According to DFT (PBEsol), the band of the symmetric C-H stretch of CH3 bonded to O (2 modes per cell) at the reacting site after the step Si-H* + SiPh(OMe)3 → Si-SiPh(OMe)2* + MeOH on (2×1)-reconstructed Si(100) surface with each dimer atom capped by a single H (simulation cell of 1.2 nm²) (remark: not checked against measurements; the product may have lower forms; rough, from few k-points) has an infrared intensity (per cell, summed over both in-plane directions) of 150 km/mol.

According to rev-vdW-DF2, the step cyclo[C(CH3)N(CH3)SiHN(CH3)]* → SiHN(C(CH3)(NCH3))(CH3)* on the Co(0001) slab (remark: this method missed its lab check; DFT didn't follow the whole path) has an activation barrier from the adsorbed reactant of 0.24 eV.

According to r2SCAN-D4//ωB97X-D3(BJ), the gas-phase formation of Al(CH3)2(PH2) and CH4 from Al(CH3)3 and PH3 by protonolysis has a reaction enthalpy at 298 K of -55.0 kJ/mol.

At the r2SCAN+rVV10//rev-vdW-DF2 level, the reaction Ir(CH2CHCHCH2)(Cp)* → Ir(CH2CHCHCH2)* + (Cp)* on Ir(100) (remark: the same calculation in rev-vdW-DF2 missed its lab check; no saddle was found on the path) shows an energy of the proposed path's top above the adsorbed reactant of 0.27 eV and an energy of the proposed path's top relative to the gas-phase reactant of -1.61 eV.